Formula	Case	Theory	Transition-state interatomic distance of the W–O bond made in the reaction [Å]	Transition-state interatomic distance of the H–O bond made in the reaction [Å]	Transition-state interatomic distance of the H–N bond made in the reaction [Å]	Transition-state interatomic distance of the O–H bond broken in the reaction, smaller of two values [Å]	R(O-H) in the transition-state geometry, longer of the two bonds broken [Å]	R(W-N) in the transition-state geometry, bond broken [Å]
OH-terminated α-cristobalite SiO2(101), 4.9 single SiOH/nm²	reaction O-W(NtBu)2(NMe2)* + H2O → O-W(NtBu)2(OH)* + HNMe2 (co-reactant's ligand exchange; following O-H* + W(NtBu)2(NMe2)2 → O-W(NtBu)2(NMe2)* + HNMe2; the grafted W is bonded to one O of the surface), surface cell area 1.63 nm²	r2SCAN+rVV10	2.53	1.56	1.33	1.01	1.18	2.09